Simulation summary

aqueous cleavage of the In-O bond of In(OH)2(H2O)-OZn(OH)(H2O)2 (a cluster model of an oxide of In, Ga, Zn or Sn, such as IGZO or ITO) by H2O2 (keeping its O-O bond), 3 additional explicit waters, etchant concentration 1 mol/L, via initial coordination of the entering group to the metal | ωB97M-V/SMD//B3LYP-D4 (remark: this method missed its lab check; the metal has fewer neighbors than in many solids, so may react far more easily than its film; the metal may hold too few waters; ωB97M-V's barriers on metals are below measured ones; forms with a further bridge, which can be much lower, were left out) | continuum solvation contribution to ΔG‡ at 25 °C: -14.7 kJ/mol | ZPE correction to the activation free energy at 25 °C: -2.1 kJ/mol | thermal enthalpy part of the Gibbs energy barrier at 25 °C: -0.7 kJ/mol | entropy correction (-TΔS) to the Gibbs activation energy at 25 °C: 2.0 kJ/mol